Computed values

## Cu2O in Pn-3m, (111) surface, 5.0 Å film
PBEsol results
electron affinity: 4.57 eV
measured: Cu2O (cuprite, Pn-3m): electron affinity 3.3 eV (approximate)

## In2GaPAs2 in Imm2
MACE-MPA-0 (machine-learned potential) results
arithmetic mean of the Voigt and Reuss shear moduli: 25.66 GPa
E$_{Hill}$: 67.20 GPa
VRH Poisson's ratio: 0.309
empirical Vickers hardness estimate: 3.875 GPa
aggregate compressional wave velocity V$_P$: 4.316 km/s
shear sound speed (polycrystalline): 2.268 km/s